Computed values

Crystal & Method & Remark & Result \\
\hline
single Au adatom at a close-packed step on vicinal Cu(100) & transition-state theory on PBEsol with r2SCAN+rVV10's prefactor & the same calculation in r2SCAN+rVV10 missed its lab check on barriers; the prefactor is assumed, and may be tenfold off & frequency per pathway of exchange descent at the step edge at 25 °C 0.72 s⁻¹; frequency per pathway of exchange descent at the step edge at 100 °C 230 s⁻¹; frequency per pathway of exchange descent at the step edge at 250 °C 160000 s⁻¹; frequency per pathway of exchange descent at the step edge at 400 °C 6.3e+06 s⁻¹ \\
a single Rh adatom at an A step (with a square microfacet), with Ag in every second site of its edge, of Rh(111) & transition-state theory on r2SCAN+rVV10 with PBEsol's prefactor & this method missed its lab check on barriers; the adatom is metastable, as it's lower once it enters or rearranges the surface; the program warned about an electronic state; the slab's magnetism may be an artefact; the added element's arrangement is assumed; the prefactor is assumed, and may be tenfold off & frequency per pathway of exchange descent at the step edge at 25 °C 1e+06 s⁻¹; frequency per pathway of exchange descent at the step edge at 100 °C 2e+07 s⁻¹; frequency per pathway of exchange descent at the step edge at 250 °C 5.7e+08 s⁻¹; frequency per pathway of exchange descent at the step edge at 400 °C 3.7e+09 s⁻¹ \\
Cu/Co(0001) (single adatom, B step, triangular microfacet) & transition-state theory on r2SCAN+rVV10 with RPBE's prefactor & this method missed its lab check on barriers; the prefactor is assumed, and may be tenfold off & frequency per pathway of exchange descent at the step edge at 25 °C 9.8e+09 s⁻¹; frequency per pathway of exchange descent at the step edge at 100 °C 2.7e+10 s⁻¹ \\
Ru/Pt(111) (single adatom, B step, triangular microfacet) & transition-state theory on PBEsol & the same calculation in r2SCAN+rVV10 missed its lab check on barriers; the prefactor is assumed, and may be tenfold off & frequency per pathway of exchange descent at the step edge at 25 °C 1.8e+07 s⁻¹; frequency per pathway of exchange descent at the step edge at 100 °C 2e+08 s⁻¹; frequency per pathway of exchange descent at the step edge at 250 °C 3.1e+09 s⁻¹; frequency per pathway of exchange descent at the step edge at 400 °C 1.4e+10 s⁻¹ \\
a single Ru adatom at an A step (with a square microfacet), with Ag in every third site of its edge, of Ru(0001) & transition-state theory on PBEsol & the same calculation in r2SCAN+rVV10 missed its lab check on barriers; the adatom is metastable, as it's lower once it enters or rearranges the surface; the added element's arrangement is assumed; the prefactor is assumed, and may be tenfold off & frequency per pathway of exchange descent at the step edge at 25 °C 22000 s⁻¹; frequency per pathway of exchange descent at the step edge at 100 °C 970000 s⁻¹; frequency per pathway of exchange descent at the step edge at 250 °C 7.2e+07 s⁻¹; frequency per pathway of exchange descent at the step edge at 400 °C 7.9e+08 s⁻¹ \\
isolated Ir adatom at an W-alloyed A-type step edge on Ir(111) (W in alternate edge sites) & transition-state theory on RPBE with r2SCAN+rVV10's prefactor & the same calculation in r2SCAN+rVV10 missed its lab check on barriers; the added element's arrangement is assumed; the prefactor is assumed, and may be tenfold off & frequency per pathway of exchange descent at the step edge at 25 °C 7800 s⁻¹; frequency per pathway of exchange descent at the step edge at 100 °C 400000 s⁻¹; frequency per pathway of exchange descent at the step edge at 250 °C 3.6e+07 s⁻¹; frequency per pathway of exchange descent at the step edge at 400 °C 4.3e+08 s⁻¹ \\
isolated Au adatom at the A-type step (square microfacet) of Al(111) & transition-state theory on PBEsol with r2SCAN+rVV10's prefactor & the same calculation in r2SCAN+rVV10 missed its lab check on barriers; the prefactor is assumed, and may be tenfold off; only a scale, as the barrier is under 3 kT & frequency per pathway of exchange descent at the step edge at 25 °C 1.3e+12 s⁻¹; frequency per pathway of exchange descent at the step edge at 100 °C 1.3e+12 s⁻¹; frequency per pathway of exchange descent at the step edge at 250 °C 1.3e+12 s⁻¹; frequency per pathway of exchange descent at the step edge at 400 °C 1.3e+12 s⁻¹ \\